Computed values

HSE06 on r2SCAN geometries run on amorphous indium gallium oxide with an atomic In:Ga ratio of 3:1, In atom (bonded to 6 O at 2.09 to 2.22 Å), sample 7, generated by quenching, no defect introduced (remark: such values missed their lab check, which had only other elements; a learned potential made the glass) finished: C_Q(¹¹⁵In) = 166 MHz
r2SCAN run on amorphous phase of In-Ga-Zn-O with 3:2:1 cation stoichiometry, In atom (bonded to 6 O; 2.77 Å from the defect) at interstitial H (charge +1; as a hydroxyl; nearest metals Ga at 2.5 Å, In at 2.6 Å, In at 2.7 Å, In at 2.8 Å and In at 2.8 Å) (remark: such values missed their lab check, which had only other elements; a learned potential made the glass) finished: C_Q(¹¹⁵In) = -186 MHz, asymmetry parameter η of the electric field gradient tensor = 0.40
HSE06 on r2SCAN geometries run on amorphous indium gallium oxide with an atomic In:Ga ratio of 2:1, In atom (bonded to 5 O; 3.91 Å from the defect) at an O vacancy with one H 4.4 Å away (charge +1; as H on metal; the missing O was bonded to 1 In and 2 Ga; the metals nearest to the vacant site are Ga at 2.1 Å, Ga at 2.5 Å, In at 2.7 Å, In at 3.1 Å and Ga at 3.2 Å) (remark: such values missed their lab check, which had only other elements; a learned potential made the glass) finished: C_Q(¹¹⁵In) = 226 MHz
HSE06 on r2SCAN geometries run on amorphous In-Zn oxide (In:Zn = 5:1), In atom (bonded to 5 O and 1 H; to 5 O without the defect; 2.24 Å from the defect) at an O vacancy holding one H (charge +1; as H on metal; the missing O was bonded to 3 In; nearest metals In at 2.0 Å, In at 2.0 Å, In at 2.2 Å, Zn at 3.3 Å and In at 3.6 Å) (remark: such values missed their lab check, which had only other elements; a learned potential made the glass) finished: C_Q(¹¹⁵In) = 396 MHz
HSE06 on r2SCAN geometries run on amorphous phase of In-Ga-Zn-O with 10:1:1 cation stoichiometry, In atom (bonded to 5 O; to 6 O without the defect; 2.69 Å from the defect) at an O vacancy (charge 0; the missing O was bonded to 4 In; nearest metals In at 1.8 Å, In at 2.0 Å, In at 2.4 Å, In at 2.7 Å and In at 3.9 Å) (remark: such values missed their lab check, which had only other elements; a learned potential made the glass) finished: C_Q(¹¹⁵In) = 236 MHz
LAK on r2SCAN geometries run on amorphous phase of In-Ga-Zn-O with 4:1:1 cation stoichiometry, In atom (bonded to 5 O and 1 H; to 6 O without the defect; 1.97 Å from the defect) at an O vacancy with one H 3.7 Å away (charge -1; as H on metal; the missing O was bonded to 4 In; the metals nearest to the vacant site are Ga at 1.7 Å, In at 1.7 Å, In at 1.8 Å, In at 3.2 Å and Zn at 3.6 Å) (remark: such values missed their lab check, which had only other elements; a learned potential made the glass; it may ionize in a larger cell; metals trap two of the electrons, and in HSE06 such forms are almost never as stable as charge +1) finished: C_Q(¹¹⁵In) = -185 MHz
HSE06 on r2SCAN geometries run on amorphous phase of In-Ga-Zn-O with 1:4:1 cation stoichiometry, In atom (bonded to 6 O; 3.24 Å from the defect) at an O vacancy (charge +2; the missing O was bonded to 1 In and 2 Ga; nearest metals In at 1.8 Å, Ga at 2.2 Å, Ga at 2.5 Å, In at 3.2 Å and Ga at 3.5 Å) (remark: such values missed their lab check, which had only other elements; a learned potential made the glass; includes a lasting rearrangement of the glass) finished: C_Q(¹¹⁵In) = -72 MHz
r2SCAN run on amorphous In-Ga-Zn oxide (In:Ga:Zn = 3:1:1), In atom (neighbours O at 2.15, 2.28, 2.29, 2.29 and 2.35 Å; H at 1.73 Å; nearest metal Ga at 3.16 Å; 1.73 Å from the defect) at interstitial H (charge -1; as H on metal; nearest metals In at 1.7 Å, Ga at 2.4 Å, Ga at 2.9 Å, In at 2.9 Å and In at 3.2 Å) (remark: such values missed their lab check, which had only other elements; a learned potential made the glass; usually not the lowest form at this charge) finished: C_Q(¹¹⁵In) = -323 MHz, asymmetry parameter η of the electric field gradient tensor = 0.20
HSE06 on r2SCAN geometries run on amorphous indium zinc oxide with an atomic In:Zn ratio of 2:1, In atom (bonded to 6 O; 3.84 Å from the defect) at an O vacancy holding two H (charge 0; as two H on metals; the missing O was bonded to 3 In and 1 Zn; nearest metals In at 2.0 Å, In at 2.1 Å, In at 2.4 Å, Zn at 2.7 Å and In at 3.3 Å) (remark: such values missed their lab check, which had only other elements; a learned potential made the glass) finished: C_Q(¹¹⁵In) = 336 MHz
HSE06 on r2SCAN geometries run on amorphous In-Ga-Zn oxide (In:Ga:Zn = 2:1:3), In atom (bonded to 6 O; to 5 O without the defect; 3.34 Å from the defect) at interstitial H (charge -1; as H on metal; nearest metals Ga at 1.6 Å, Zn at 1.9 Å, Zn at 3.1 Å, In at 3.2 Å and In at 3.3 Å) (remark: such values missed their lab check, which had only other elements; a learned potential made the glass; usually not the lowest form at this charge; includes a lasting rearrangement of the glass) finished: C_Q(¹¹⁵In) = 311 MHz
r2SCAN run on amorphous indium zinc oxide with an atomic In:Zn ratio of 1:1, In atom (bonded to 5 O at 2.08 to 2.34 Å), sample 7, generated by quenching, no defect introduced (remark: such values missed their lab check, which had only other elements; a learned potential made the glass) finished: C_Q(¹¹⁵In) = -176 MHz, asymmetry parameter η of the electric field gradient tensor = 0.39
r2SCAN run on amorphous indium gallium oxide with an atomic In:Ga ratio of 1:1, In atom (bonded to 5 O at 2.06 to 2.19 Å), sample 5, generated by quenching, no defect introduced (remark: such values missed their lab check, which had only other elements; a learned potential made the glass; the sign means little, as η is near 1) finished: C_Q(¹¹⁵In) = -92 MHz, asymmetry parameter η of the electric field gradient tensor = 0.99
HSE06 on r2SCAN geometries run on glassy In2O3, In atom (bonded to 6 O at 2.06 to 2.34 Å) (the lower in coupling of 2 such), sample 6, generated by quenching, no defect introduced (remark: such values missed their lab check, which had only other elements; a learned potential made the glass; the sign means little, as η is near 1) finished: C_Q(¹¹⁵In) = -134 MHz
HSE06 on r2SCAN geometries run on amorphous phase of In-Ga-Zn-O with 2:1:2 cation stoichiometry, In atom (bonded to 6 O; to 5 O without the defect; 3.91 Å from the defect) at an O vacancy holding one H (charge -1; as H on metal; the missing O was bonded to 2 In and 1 Ga; nearest metals Ga at 1.6 Å, In at 1.6 Å, In at 2.8 Å, Ga at 3.2 Å and Zn at 3.5 Å) (remark: such values missed their lab check, which had only other elements; a learned potential made the glass; it may ionize in a larger cell; metals trap two of the electrons, and in HSE06 such forms are almost never as stable as charge +1) finished: C_Q(¹¹⁵In) = 192 MHz
HSE06 on r2SCAN geometries run on amorphous phase of In-Ga-Zn-O with 2:1:1 cation stoichiometry, In atom (bonded to 6 O at 2.08 to 2.33 Å), sample 8, generated by quenching, no defect introduced (remark: such values missed their lab check, which had only other elements; a learned potential made the glass; the sign means little, as η is near 1) finished: C_Q(¹¹⁵In) = -176 MHz
r2SCAN run on amorphous phase of In-Ga-Zn-O with 2:3:1 cation stoichiometry, In atom (neighbours O at 2.11, 2.18, 2.18 and 2.20 Å; H at 1.79 Å; nearest metal Ga at 2.82 Å; 1.79 Å from the defect) at interstitial H (charge -1; as H on metal; nearest metals In at 1.8 Å, In at 2.1 Å, Ga at 2.7 Å, Ga at 2.8 Å and In at 3.2 Å) (remark: such values missed their lab check, which had only other elements; a learned potential made the glass; the structure isn't a minimum in HSE06; usually not the lowest form at this charge; includes a lasting rearrangement of the glass) finished: C_Q(¹¹⁵In) = 193 MHz, asymmetry parameter η of the electric field gradient tensor = 0.06
HSE06 on r2SCAN geometries run on amorphous InGaZnO4 quenched at 3 K/ps, In atom (bonded to 6 O at 2.07 to 2.23 Å), sample 6, generated by quenching, no defect introduced (remark: such values missed their lab check, which had only other elements; a learned potential made the glass) finished: C_Q(¹¹⁵In) = 127 MHz